When a neutral H interstitial in wurtzite ZnS (P63mc) (under -0.5% of biaxial strain in the (0001) plane, 36-atom cell, Zn-rich) is calculated with PET-OMat-S (machine-learned potential), the E_f is 1.65 eV.

We ran RPBE+D3(BJ) on the beta-trisilicon tetranitride(0001) surface (P63/m, hexagonal) (7.3 Å slab) (remark: doubtful: it includes the strain energy of another functional's geometry) and found that its surface energy is 3.36 J/m^2. In experiments on Si3N4 (phase not stated), the mean surface energy is 1.8 J/m² (clean powder surface).

We ran PBE+D3(BJ) on a two-dimensional (2D) nanosheet of 1T-tantalum(IV) selenide (4L) and found that its cleavage energy Ecl is 0.64 J/m^2.

When FeGa3 (P42/mnm) is calculated with DFT (LDA), the computed direct band gap is 0.611 eV.